DFT results

formula & space group & case & functional & surface energy σ [J/m^2] \\
\hline
La₄AuIn₁₂ & Im3̄m & (100)-oriented surface & r2SCAN meta-GGA & 0.82 \\
Sc₃CuGa₂ & P3̄m1 & (112̄0)-oriented surface & r2SCAN meta-GGA & 1.34 \\